{"formula": "LiNbRuSi", "sg": "F-43m", "xc": "DFT (LDA)", "remark": "without LO-TO splitting", "highest phonon wavenumber at q = 0 (without LO–TO splitting) [1/cm]": 475}
{"formula": "SZn", "sg": "P3m1, trigonal", "xc": "PET-OMat-S+D3(BJ) (machine-learned potential)", "E_f [eV atom⁻¹]": -0.87, "expt.": "SZn (β, F-43m): formation enthalpy = -203 kJ/mol"}
{"formula": "C4H9Cl2F3O3PSSb", "sg": "P2_1/c, monoclinic", "xc": "r²SCAN+D3(BJ)", "remark": "without LO-TO splitting", "highest phonon wavenumber at q = 0 (without LO–TO splitting) [1/cm]": 3182}
{"formula": "Cd4Pb6S5Se4Te", "sg": "Pm, monoclinic", "xc": "DFT-PBEsol", "computed energy gap [eV]": 0.21}
{"formula": "AsTeY2", "sg": "R-3m, rhombohedral", "xc": "DFT-r2SCAN", "computed energy gap [eV]": 0.00}
{"formula": "PbRu2S6", "sg": "P-31m, trigonal", "xc": "SCAN+rVV10", "V/N [Å³ per atom]": 18.5}
{"formula": "Nb", "sg": "Pm-3n", "xc": "DFT-r2SCAN", "DOS within ~0.2 eV of EF [states/eV per atom]": 1.390, "G_VRH [GPa]": 7.64, "Young's modulus (Voigt–Reuss–Hill average) [GPa]": 22.57, "elastic stiffness c11 [GPa]": 178.4, "elastic stiffness c12 [GPa]": 167.6, "elastic stiffness c44 [GPa]": 9.66, "expt.": "Nb (Im-3m): shear modulus = 38 GPa (annealed); Nb (bcc, Im-3m): Young's modulus = 110 GPa"}
{"formula": "S2Se3TeZn6", "sg": "Pm, monoclinic", "xc": "DFT-PBEsol", "V/N [Å³ per atom]": 22.2}
{"formula": "Al5RuTi", "sg": "P4/mmm, tetragonal", "case": "-3% biaxial strain parallel to (001), zero out-of-plane strain", "xc": "DFT-r2SCAN", "avg. NN distance rNN [Å]": 2.528, "shortest bond length from Ru to its first coordination sphere [Å]": 2.432, "longest center-to-vertex distance in the Ru coordination polyhedron [Å]": 2.432}
{"formula": "BaO8Sr3", "sg": "Pmm2, orthorhombic", "xc": "DFT-r2SCAN", "reflectance at 589 nm [%]": 7.188, "optical constant n at 589 nm": 1.733, "k (589 nm)": 0.000, "optical constant n at 193 nm": 1.973, "k (193 nm)": 0.147, "strong-absorption edge at α = 10 × 10⁴ cm⁻¹ [eV]": 6.473}
{"formula": "Pd4Sc3Ti", "sg": "I4/mmm, tetragonal", "case": "-2% equibiaxial strain in (001)", "xc": "DFT-r2SCAN", "strain perpendicular to the (001) plane [%]": 2.784}
{"formula": "AgLi5O4", "sg": "C2/m, monoclinic", "xc": "DFT-r2SCAN", "unit-cell parameter a [Å]": 4.673, "cell length b [Å]": 9.476, "lattice constant c [Å]": 4.649, "density ρ [g cm⁻³]": 3.412, "avg. NN distance rNN [Å]": 1.947, "lattice parameter β (conventional cell) [deg]": 102.4}
{"formula": "InPd2Sr", "sg": "Pmmn, orthorhombic", "xc": "DFT-r2SCAN", "V/N [Å³ per atom]": 23.9}
{"formula": "BaNiGe3", "sg": "I4mm", "xc": "DFT-PBEsol", "E_f [eV atom⁻¹]": -0.52}
{"formula": "Cr10W", "sg": "C2/m, monoclinic", "case": "+1% equibiaxial strain in (010)", "xc": "DFT-HSE06", "DOS within ~0.4 eV of EF [states/eV per atom]": 0.441, "strain energy per atom [meV atom⁻¹]": 4.260, "average in-plane stress (σxx + σyy)/2 (tensile > 0) [GPa]": 5.851}
{"formula": "LaPd", "sg": "P6_3/mmc, hexagonal", "xc": "BEEF-vdW", "DOS within ~0.2 eV of EF [states/eV per atom]": 0.756, "average band velocity magnitude at EF [10⁵ m/s]": 3.712}